According to PET-MAD-S 1.6 (machine-learned potential), AgCuTa2S6 in Cmmm, #65 has a ΔHf of -0.5 eV atom⁻¹.
At the optB88-vdW level, Al2SeS in R3m, #160 shows a ΔHf of -1.0 eV atom⁻¹.
At the PET-OMat-S (machine-learned potential) level, SrCuSb in F-43m, #216 shows a ΔHf of -0.5 eV atom⁻¹.
At the PBEsol level, TiTaAl2 in P4/mmm shows a ΔHf of -0.3 eV atom⁻¹.
At the PBEsol level, ZrTi2Hf2N5 in R3m shows a ΔHf of -1.9 eV atom⁻¹.
At the r²SCAN level, CeLaTa2Se2 in P4mm (remark: doubtful: it includes the strain energy of another functional's geometry) shows a ΔHf of -0.7 eV atom⁻¹.
According to PBE, GaAlN2 in P3m1 (P3m1 order with 25% unlike pairs) has a ΔHf of -0.9 eV atom⁻¹.
According to PET-OMat-S (machine-learned potential), FeCo2NiB4 in Pm has a ΔHf of -0.3 eV atom⁻¹.